{"compound": "capacitor at V = 0 (film: wurtzite ZnO (0001), both electrodes: TiN (111) with N termination)", "system": "film with 8 cation planes, rocksalt TiN coherently strained to it, no domain walls", "method": "r2SCAN+rVV10", "remark": "the same calculation in HSE06 missed its lab check; an electrode reconstructed; an interface reacted", "electron injection barrier at the electrode from which the polarization points away [eV]": 0.74, "electron barrier height for polarization directed toward the interface [eV]": 0.42, "hole barrier Φh at the interface with negative bound polarization charge [eV]": 0.45, "EF − EV at the interface that the polarisation points towards [eV]": 0.77}
{"compound": "short-circuited bottom SrRuO3(001) (SrO-terminated) / tetragonal P4mm PbTiO3(001) / top Pt(001) capacitor", "system": "17 cation planes ending in TiO2, cubic perovskite SrRuO3 and fcc Pt electrodes coherently matched to the film, abrupt single-domain model, P pointing from the top interface toward the bottom", "method": "TASK on r2SCAN+rVV10 geometries", "remark": "the same calculation in HSE06 missed its lab check; carriers spilled into the film in r2SCAN+rVV10, so barriers and fields reflect a pinned band edge, not the interface", "electron injection barrier at the electrode from which the polarization points away [eV]": 0.87, "electron barrier height for polarization directed toward the interface [eV]": -0.42, "hole barrier Φh at the interface with negative bound polarization charge [eV]": 1.62, "EF − EV at the interface that the polarisation points towards [eV]": 2.91}
{"compound": "a shorted capacitor of polar (Pca21) HfO2 (001) between Ti-ended TiB2(0001) electrodes", "system": "8 cation planes thick, AlB2-type TiB2 strained to fit the film, abrupt single-domain model, polarization counted from cubic fluorite", "method": "spin-polarized r2SCAN+rVV10 on geometries relaxed without spin", "remark": "the same calculation in HSE06 missed its lab check", "electron injection barrier at the electrode from which the polarization points away [eV]": 1.09, "electron barrier height for polarization directed toward the interface [eV]": 0.66, "hole barrier Φh at the interface with negative bound polarization charge [eV]": 3.85, "EF − EV at the interface that the polarisation points towards [eV]": 4.28}
{"compound": "orthorhombic (Pca2_1) Hf0.5Zr0.5O2(001) ferroelectric capacitor with N-terminated TiN(111) electrodes at zero bias", "system": "8 cation planes thick, ordered alloy, rock-salt TiN strained to fit the film, abrupt single-domain model, polarization counted from cubic fluorite, with 1/2 O added and 1/2 H added for each outermost cation at its top interface, polarized away from the top interface", "method": "LDA on r2SCAN+rVV10 geometries", "remark": "the same calculation in HSE06 missed its lab check; an electrode reconstructed", "electron injection barrier at the electrode from which the polarization points away [eV]": 2.90, "electron barrier height for polarization directed toward the interface [eV]": 3.91, "hole barrier Φh at the interface with negative bound polarization charge [eV]": 1.15, "EF − EV at the interface that the polarisation points towards [eV]": 0.13}
{"compound": "short-circuited Ir(001)/PbZr0.5Ti0.5O3(001)/Ir(001) capacitor with a tetragonal P4mm film", "system": "17 cation planes thick, ending in PbO, ordered alloy, fcc Ir strained to fit the film, abrupt single-domain model", "method": "TASK on r2SCAN+rVV10 geometries", "remark": "the same calculation in HSE06 missed its lab check", "electron injection barrier at the electrode from which the polarization points away [eV]": 1.67, "electron barrier height for polarization directed toward the interface [eV]": 1.76, "hole barrier Φh at the interface with negative bound polarization charge [eV]": 1.73, "EF − EV at the interface that the polarisation points towards [eV]": 1.65}
{"compound": "MFM capacitor at V = 0 (film: Pca21 ZrO2 (001), both electrodes: W (110))", "system": "8 cation planes thick, bcc W strained to fit the film, abrupt single-domain model, polarization counted from cubic fluorite, with 1/2 O removed and 1/2 F added for each outermost cation at its top interface, polarized away from the top interface", "method": "PBEsol on r2SCAN+rVV10 geometries", "remark": "the same calculation in HSE06 missed its lab check", "electron injection barrier at the electrode from which the polarization points away [eV]": 1.15, "electron barrier height for polarization directed toward the interface [eV]": 1.63, "hole barrier Φh at the interface with negative bound polarization charge [eV]": 2.70, "EF − EV at the interface that the polarisation points towards [eV]": 2.22}
{"compound": "short-circuited LaNiO3/PbZr0.5Ti0.5O3/LaNiO3 (001) capacitor with a tetragonal P4mm film and LaO-terminated electrodes", "system": "thickness 17 cation planes, (Zr,Ti)O2 terminal planes, ordered Zr/Ti alloy, electrode cubic perovskite LaNiO3 matched to the film lattice, ideal abrupt monodomain model", "method": "PBEsol on r2SCAN+rVV10 geometries", "remark": "the same calculation in HSE06 missed its lab check; the electrode is strained by up to 5.1%; sensitive to spin; carriers spilled into the film in r2SCAN+rVV10, so barriers and fields reflect a pinned band edge, not the interface", "electron injection barrier at the electrode from which the polarization points away [eV]": 1.59, "electron barrier height for polarization directed toward the interface [eV]": -0.10, "hole barrier Φh at the interface with negative bound polarization charge [eV]": 0.83, "EF − EV at the interface that the polarisation points towards [eV]": 2.53}
{"compound": "short-circuited Ru(0001)/Hf0.5Zr0.5O2(100)/Ru(0001) capacitor with a tetragonal (P42/nmc) film", "system": "8 cation planes thick, ordered alloy, clamped to the polar phase's lattice, pseudocubic indices, fourfold axis in the plane along the polar phase's long axis, hcp Ru strained to fit the film, abrupt single-domain model", "method": "HSE06 band edges on the r2SCAN+rVV10 line-up", "remark": "this method missed its lab check; the electrode is strained by up to 5.9%", "electron injection barrier (average of top and bottom contacts) [eV]": 2.33, "hole barrier height averaged over both interfaces [eV]": 3.66}
{"compound": "a shorted capacitor of tetragonal (P4mm) PbTiO3 (001) between SrO-ended SrRuO3(001) electrodes", "system": "17 cation planes thick, ending in TiO2, cubic perovskite SrRuO3 strained to fit the film, abrupt single-domain model, with Nb in place of all the outermost cations at its top interface, polarized away from the top interface", "method": "TASK on r2SCAN+rVV10 geometries", "remark": "the same calculation in HSE06 missed its lab check; sensitive to the k-mesh; carriers spilled into the film in r2SCAN+rVV10, so barriers and fields reflect a pinned band edge, not the interface; electrons in the film probably pin an interface's barrier", "electron injection barrier at the electrode from which the polarization points away [eV]": 0.28, "electron barrier height for polarization directed toward the interface [eV]": -0.28, "hole barrier Φh at the interface with negative bound polarization charge [eV]": 2.23, "EF − EV at the interface that the polarisation points towards [eV]": 2.79}
{"compound": "a shorted capacitor of polar (Pca21) HfO2 (111) between Ru(0001) electrodes", "system": "6 cation planes thick, hcp Ru strained to fit the film, abrupt single-domain model, polarization counted from cubic fluorite, with 1/2 O removed and 1/2 N added for each outermost cation at its top interface, polarized away from the top interface", "method": "PBEsol on r2SCAN+rVV10 geometries", "remark": "the same calculation in HSE06 missed its lab check", "electron injection barrier at the electrode from which the polarization points away [eV]": 1.77, "electron barrier height for polarization directed toward the interface [eV]": 2.04, "hole barrier Φh at the interface with negative bound polarization charge [eV]": 2.61, "EF − EV at the interface that the polarisation points towards [eV]": 2.34}
{"compound": "a shorted capacitor of tetragonal (P4mm) KNbO3 (001) between Fe(001) electrodes", "system": "17 cation planes thick, ending in KO, bcc Fe strained to fit the film, abrupt single-domain model", "method": "RPBE on r2SCAN+rVV10 geometries", "remark": "the same calculation in HSE06 missed its lab check; sensitive to the k-mesh; carriers spilled into the film in r2SCAN+rVV10, so barriers and fields reflect a pinned band edge, not the interface", "electron injection barrier at the electrode from which the polarization points away [eV]": 0.30, "electron barrier height for polarization directed toward the interface [eV]": -0.47, "hole barrier Φh at the interface with negative bound polarization charge [eV]": 1.34, "EF − EV at the interface that the polarisation points towards [eV]": 2.10}
{"compound": "short-circuited bottom SrRuO3(001) (SrO-terminated) / tetragonal P4mm BaTiO3(001) / top Au(001) capacitor", "system": "17 cation planes, TiO2-terminated, cubic perovskite SrRuO3 and fcc Au electrodes strained to the film, abrupt single-domain model, P down after spontaneous switching from P up", "method": "PBEsol on r2SCAN+rVV10 geometries", "remark": "the same calculation in HSE06 missed its lab check; sensitive to the k-mesh; a band edge is near the Fermi level in r2SCAN+rVV10, so carriers may spill into the film", "electron injection barrier at the electrode from which the polarization points away [eV]": 0.09, "electron barrier height for polarization directed toward the interface [eV]": 0.00, "hole barrier Φh at the interface with negative bound polarization charge [eV]": 1.73, "EF − EV at the interface that the polarisation points towards [eV]": 1.83}
{"compound": "shorted capacitor of wurtzite Al0.67Sc0.33N (0001) on Pt(111) and under Zr-ended ZrN(111)", "system": "8 cation planes thick, ordered alloy with zigzag chains of the rarer cation, fcc Pt and rock-salt ZrN strained to fit the film, abrupt single-domain model, polarized away from the top interface", "method": "r2SCAN+rVV10", "remark": "the same calculation in HSE06 missed its lab check", "electron injection barrier at the electrode from which the polarization points away [eV]": 0.99, "electron barrier height for polarization directed toward the interface [eV]": 2.26, "hole barrier Φh at the interface with negative bound polarization charge [eV]": 2.40, "EF − EV at the interface that the polarisation points towards [eV]": 1.14}
{"compound": "a shorted capacitor of polar (Pca21) Hf0.5Zr0.5O2 (111) between Rh(111) electrodes", "system": "6 cation planes thick, ordered alloy, fcc Rh strained to fit the film, abrupt single-domain model, polarization counted from cubic fluorite, with 1/2 N added for each outermost cation at its top interface, polarized away from the top interface", "method": "TASK on r2SCAN+rVV10 geometries", "remark": "the same calculation in HSE06 missed its lab check", "electron injection barrier at the electrode from which the polarization points away [eV]": 3.11, "electron barrier height for polarization directed toward the interface [eV]": 2.58, "hole barrier Φh at the interface with negative bound polarization charge [eV]": 2.21, "EF − EV at the interface that the polarisation points towards [eV]": 2.74}
{"compound": "NiAl(001)/PbZr0.5Ti0.5O3(001)/NiAl(001) capacitor (P4mm film, Ni-terminated electrodes) under short-circuit boundary conditions", "system": "16 cation planes thick, ending in (Zr,Ti)O2 below and PbO above, ordered alloy, CsCl-type NiAl strained to fit the film, abrupt single-domain model, polarized toward the top interface", "method": "spin-polarized r2SCAN+rVV10 on geometries relaxed without spin", "remark": "the same calculation in HSE06 missed its lab check", "electron injection barrier at the electrode from which the polarization points away [eV]": 1.40, "electron barrier height for polarization directed toward the interface [eV]": 0.72, "hole barrier Φh at the interface with negative bound polarization charge [eV]": 1.42, "EF − EV at the interface that the polarisation points towards [eV]": 2.09}
{"compound": "capacitor at V = 0 (film: wurtzite Al0.86B0.14N (0001), both electrodes: NbN (111) with Nb termination)", "system": "8 cation planes across the film, ordered cation sublattice with zigzag chains of the minority species, film's in-plane lattice imposed on NaCl-type NbN, no domain walls", "method": "TASK on r2SCAN+rVV10 geometries", "remark": "the same calculation in HSE06 missed its lab check; an electrode reconstructed; an interface reacted", "electron injection barrier at the electrode from which the polarization points away [eV]": 2.66, "electron barrier height for polarization directed toward the interface [eV]": 3.13, "hole barrier Φh at the interface with negative bound polarization charge [eV]": 3.47, "EF − EV at the interface that the polarisation points towards [eV]": 3.01}
{"compound": "a shorted capacitor of polar (Pca21) ZrO2 (001) between Mo(110) electrodes", "system": "8 cation planes thick, bcc Mo strained to fit the film, abrupt single-domain model, polarization counted from cubic fluorite, with 1/2 O removed and 1/2 F added for each outermost cation at its top interface, polarized toward the top interface", "method": "PBEsol on r2SCAN+rVV10 geometries", "remark": "the same calculation in HSE06 missed its lab check", "electron injection barrier at the electrode from which the polarization points away [eV]": 1.22, "electron barrier height for polarization directed toward the interface [eV]": 1.37, "hole barrier Φh at the interface with negative bound polarization charge [eV]": 2.62, "EF − EV at the interface that the polarisation points towards [eV]": 2.47}
{"compound": "wurtzite-phase Ga0.67Sc0.33N(0001) layer between two tantalum (110) contacts held at the same potential", "system": "N = 8 cation planes, ordered supercell with zigzag chains of the less abundant cation, bcc Ta adapted to the film's in-plane lattice, single domain", "method": "LDA on r2SCAN+rVV10 geometries", "remark": "the same calculation in HSE06 missed its lab check; the electrode is strained by up to 6.4%; an interface reacted; rough, as the potential in the film isn't linear", "electron injection barrier at the electrode from which the polarization points away [eV]": 1.09, "electron barrier height for polarization directed toward the interface [eV]": 0.97, "hole barrier Φh at the interface with negative bound polarization charge [eV]": 1.95, "EF − EV at the interface that the polarisation points towards [eV]": 2.06}
{"compound": "orthorhombic (Pca2_1) HfO2(001) ferroelectric capacitor with Ti-terminated TiN(111) electrodes at zero bias", "system": "8 cation planes thick, rock-salt TiN strained to fit the film, abrupt single-domain model, polarization counted from cubic fluorite, with 1/2 O added and 1/2 H added for each outermost cation at its top interface, polarized away from the top interface", "method": "HSE06 band edges on the r2SCAN+rVV10 line-up", "remark": "this method missed its lab check", "electron injection barrier at the electrode from which the polarization points away [eV]": 1.53, "electron barrier height for polarization directed toward the interface [eV]": 1.68, "hole barrier Φh at the interface with negative bound polarization charge [eV]": 4.62, "EF − EV at the interface that the polarisation points towards [eV]": 4.47}
{"compound": "a shorted capacitor of wurtzite AlN (0001) between Ru(0001) electrodes", "system": "8 cation planes thick, hcp Ru strained to fit the film, abrupt single-domain model, with 1 N added for each outermost cation at its top interface, polarized toward the top interface", "method": "TASK on r2SCAN+rVV10 geometries", "remark": "the same calculation in HSE06 missed its lab check", "electron injection barrier at the electrode from which the polarization points away [eV]": 3.99, "electron barrier height for polarization directed toward the interface [eV]": 4.13, "hole barrier Φh at the interface with negative bound polarization charge [eV]": 2.02, "EF − EV at the interface that the polarisation points towards [eV]": 1.88}
{"compound": "wurtzite-phase Al0.67Sc0.33N(0001) layer between two tungsten (110) contacts held at the same potential", "system": "8 cation planes thick, ordered alloy with zigzag chains of the rarer cation, bcc W strained to fit the film, abrupt single-domain model, with 1 N added for each outermost cation at its top interface, polarized toward the top interface", "method": "RPBE on r2SCAN+rVV10 geometries", "remark": "the same calculation in HSE06 missed its lab check", "electron injection barrier at the electrode from which the polarization points away [eV]": 0.88, "electron barrier height for polarization directed toward the interface [eV]": 1.72, "hole barrier Φh at the interface with negative bound polarization charge [eV]": 2.17, "EF − EV at the interface that the polarisation points towards [eV]": 1.32}
{"compound": "wurtzite-phase Al0.67Sc0.33N(0001) layer between two molybdenum (110) contacts held at the same potential", "system": "8 cation planes thick, ordered alloy with zigzag chains of the rarer cation, bcc Mo strained to fit the film, abrupt single-domain model, with 1 N removed and 1 O added for each outermost cation at its top interface, polarized away from the top interface", "method": "LDA on r2SCAN+rVV10 geometries", "remark": "the same calculation in HSE06 missed its lab check", "electron injection barrier at the electrode from which the polarization points away [eV]": 0.72, "electron barrier height for polarization directed toward the interface [eV]": 1.15, "hole barrier Φh at the interface with negative bound polarization charge [eV]": 2.15, "EF − EV at the interface that the polarisation points towards [eV]": 1.72}
{"compound": "shorted capacitor of polar (Pca21) Hf0.5Zr0.5O2 (001) on Ti-ended TiN(111) and under RuAl(110)", "system": "8 cation planes thick, ordered alloy, rock-salt TiN and CsCl-type RuAl strained to fit the film, abrupt single-domain model, polarization counted from cubic fluorite, polarized toward the top interface", "method": "r2SCAN+rVV10", "remark": "the same calculation in HSE06 missed its lab check", "electron injection barrier at the electrode from which the polarization points away [eV]": 1.02, "electron barrier height for polarization directed toward the interface [eV]": 1.84, "hole barrier Φh at the interface with negative bound polarization charge [eV]": 3.61, "EF − EV at the interface that the polarisation points towards [eV]": 2.80}
{"compound": "a shorted capacitor of wurtzite Al0.67Sc0.33N (0001) between Pt(111) electrodes", "system": "8 cation planes thick, ordered alloy with zigzag chains of the rarer cation, fcc Pt strained to fit the film, abrupt single-domain model, with Nb in place of the metal of the electrode's first plane at its top interface, polarized toward the top interface", "method": "PBEsol on r2SCAN+rVV10 geometries", "remark": "the same calculation in HSE06 missed its lab check; an electrode reconstructed", "electron injection barrier at the electrode from which the polarization points away [eV]": 1.53, "electron barrier height for polarization directed toward the interface [eV]": 1.38, "hole barrier Φh at the interface with negative bound polarization charge [eV]": 1.25, "EF − EV at the interface that the polarisation points towards [eV]": 1.39}
{"compound": "wurtzite-phase Zn0.67Mg0.33O(0001) layer between two molybdenum (110) contacts held at the same potential", "system": "N = 8 cation planes, ordered supercell with zigzag chains of the less abundant cation, bcc Mo adapted to the film's in-plane lattice, single domain", "method": "RPBE on r2SCAN+rVV10 geometries", "remark": "the same calculation in HSE06 missed its lab check; the electrode is strained by up to 5.3%; an interface reacted; carriers spilled into the film in r2SCAN+rVV10, so barriers and fields reflect a pinned band edge, not the interface", "electron injection barrier at the electrode from which the polarization points away [eV]": -0.64, "electron barrier height for polarization directed toward the interface [eV]": -0.08, "hole barrier Φh at the interface with negative bound polarization charge [eV]": 2.47, "EF − EV at the interface that the polarisation points towards [eV]": 1.91}
{"compound": "Rh(110)/P21/c-HfO2(001)/Rh(110) heterostructure in short circuit", "system": "d = 8 cation planes, strain-clamped to the polar phase, the 2-fold a axis along the polar phase's long axis, fcc Rh coherently strained to it, sharp single-domain model", "method": "TASK on r2SCAN+rVV10 geometries", "remark": "the same calculation in HSE06 missed its lab check", "electron injection barrier (average of top and bottom contacts) [eV]": 2.17, "hole barrier height averaged over both interfaces [eV]": 3.31}
{"compound": "short-circuited Al(001)/PbZr0.5Ti0.5O3(001)/Al(001) capacitor with a tetragonal P4mm film", "system": "16 cation planes thick, ending in (Zr,Ti)O2 below and PbO above, ordered alloy, fcc Al strained to fit the film, abrupt single-domain model, polarized away from the top interface", "method": "HSE06 band edges on the r2SCAN+rVV10 line-up", "remark": "this method missed its lab check", "electron injection barrier at the electrode from which the polarization points away [eV]": 1.50, "electron barrier height for polarization directed toward the interface [eV]": 0.93, "hole barrier Φh at the interface with negative bound polarization charge [eV]": 2.04, "EF − EV at the interface that the polarisation points towards [eV]": 2.60}
{"compound": "short-circuited bottom SrRuO3(001) (SrO-terminated) / tetragonal P4mm BaTiO3(001) / top Ir(001) capacitor", "system": "17 cation planes, TiO2-terminated, cubic perovskite SrRuO3 and fcc Ir electrodes strained to the film, abrupt single-domain model, P down after spontaneous switching from P up", "method": "PBEsol with a finer k-mesh on r2SCAN+rVV10 geometries", "remark": "the same calculation in HSE06 missed its lab check; sensitive to spin; a band edge is near the Fermi level in r2SCAN+rVV10, so carriers may spill into the film", "electron injection barrier at the electrode from which the polarization points away [eV]": 0.28, "electron barrier height for polarization directed toward the interface [eV]": 0.03, "hole barrier Φh at the interface with negative bound polarization charge [eV]": 1.54, "EF − EV at the interface that the polarisation points towards [eV]": 1.79}
{"compound": "wurtzite-phase AlN(0001) layer between two platinum (111) contacts held at the same potential", "system": "8 cation planes thick, fcc Pt strained to fit the film, abrupt single-domain model, with 1 N added for each outermost cation at its top interface, polarized away from the top interface", "method": "RPBE on r2SCAN+rVV10 geometries", "remark": "the same calculation in HSE06 missed its lab check; an electrode reconstructed", "electron injection barrier at the electrode from which the polarization points away [eV]": 3.59, "electron barrier height for polarization directed toward the interface [eV]": 3.07, "hole barrier Φh at the interface with negative bound polarization charge [eV]": 0.73, "EF − EV at the interface that the polarisation points towards [eV]": 1.25}
{"compound": "shorted ferroelectric capacitor of (001)-oriented ZrO2 (space group Pca2_1) with NiO2-terminated LaNiO3(001) electrodes", "system": "film 8 cation planes thick, LaNiO3 (cubic perovskite) strained to fit the film, abrupt monodomain interfaces, cubic-fluorite reference for polarization", "method": "r2SCAN+rVV10", "remark": "the same calculation in HSE06 missed its lab check; the electrode is strained by up to 5.7%; an electrode reconstructed; sensitive to spin; carriers spilled into the film in r2SCAN+rVV10, so barriers and fields reflect a pinned band edge, not the interface", "electron injection barrier at the electrode from which the polarization points away [eV]": 4.34, "electron barrier height for polarization directed toward the interface [eV]": 4.20, "hole barrier Φh at the interface with negative bound polarization charge [eV]": 0.08, "EF − EV at the interface that the polarisation points towards [eV]": 0.23}
{"compound": "short-circuited CoSi2(001)/Hf0.5Zr0.5O2(001)/CoSi2(001) capacitor with a ferroelectric Pca2_1 film and Si-terminated electrodes", "system": "8 cation planes thick, ordered alloy, fluorite-type CoSi2 strained to fit the film, abrupt single-domain model, polarization counted from cubic fluorite, with 1/2 N added for each outermost cation at its top interface, polarized toward the top interface", "method": "HSE06 band edges on the r2SCAN+rVV10 line-up", "remark": "this method missed its lab check; the electrode is strained by up to 5.1%", "electron injection barrier at the electrode from which the polarization points away [eV]": 1.88, "electron barrier height for polarization directed toward the interface [eV]": 1.41, "hole barrier Φh at the interface with negative bound polarization charge [eV]": 3.87, "EF − EV at the interface that the polarisation points towards [eV]": 4.34}
{"compound": "a shorted capacitor of wurtzite Zn0.67Mg0.33O (0001) between Mo-ended MoN(0001) electrodes", "system": "8 cation planes thick, ordered alloy with zigzag chains of the rarer cation, NiAs-type MoN strained to fit the film, single domain", "method": "PBEsol on r2SCAN+rVV10 geometries", "remark": "the same calculation in HSE06 missed its lab check; an interface reacted; carriers spilled into the film in r2SCAN+rVV10, so barriers and fields reflect a pinned band edge, not the interface", "electron injection barrier at the electrode from which the polarization points away [eV]": -0.54, "electron barrier height for polarization directed toward the interface [eV]": -0.92, "hole barrier Φh at the interface with negative bound polarization charge [eV]": 2.17, "EF − EV at the interface that the polarisation points towards [eV]": 2.55}